Simulation summary

Formula & Space group & System & Method & Orientationally averaged effective hole mass (harmonic average) [m_e] \\
\hline
MgBi2Te4 & R-3m, no. 166 & freestanding sheet, 1-layer-thick film & GAM & 0.451 \\